Simulation summary

Formula & System & Method & Remark & Shortest bond length between an N atom of the adsorbate and an O atom of the surface [Å] \\
\hline
atomic N adsorbed on bare rutile SnO2(110) & coverage 0.78 per nm² & r²SCAN+rVV10 & the gap nearly closes, so it's sensitive to the cell and method; at best metastable, as a reacted form is lower in r2SCAN+rVV10 & 1.31 \\